formula	space group	system	theory	HSE06 mean hole effective mass m$_{h}$* [m0]
Mg$_{2}$HgTe$_{3}$	P3m1	carriers: both	HSE06 with spin-orbit coupling where it matters, averaged at 300 K	0.30
Ag$_{2}$S$_{3}$	Fdd2	-	HSE06 with spin-orbit coupling where it matters, averaged at 300 K, over all directions	0.59
BeGaNS	R3m	carriers: holes	HSE06 with spin-orbit coupling where it matters, averaged at 300 K, over all directions	1.08
CdSn$_{2}$I$_{6}$	C2/m	-	HSE06 with spin-orbit coupling where it matters, averaged at 300 K, over all directions	1.64
ordered In$_{0.5}$Al$_{0.5}$O	Fd$\bar{3}$m	-	HSE06 with spin-orbit coupling where it matters, averaged at 300 K, over all directions	0.27
InGe$_{3}$Te	P6$_{3}$mc	-	HSE06 with spin-orbit coupling where it matters, averaged at 300 K, over all directions	0.23
Al$_{2}$SiSe	I$\bar{4}$2d	-	HSE06 with spin-orbit coupling where it matters, averaged at 300 K, over all directions	0.61
Cs$_{2}$SnI$_{6}$	Fm$\bar{3}$m	carriers: holes	HSE06 with spin-orbit coupling where it matters, averaged at 300 K	0.92
rhombohedral GeSe	R3m	-	HSE06 with spin-orbit coupling where it matters, averaged at 300 K, over all directions	0.25
Tl$_{2}$MgF$_{4}$	I4/mmm	-	HSE06 with spin-orbit coupling where it matters, averaged at 300 K, over all directions	1.37
TlPb$_{2}$Br$_{5}$	I4/mcm	carriers: holes	HSE06 with spin-orbit coupling where it matters, averaged at 300 K	1.26
AuAlTe2	I-42d	carriers: holes	HSE06 with spin-orbit coupling where it matters, averaged at 300 K, over all directions	0.37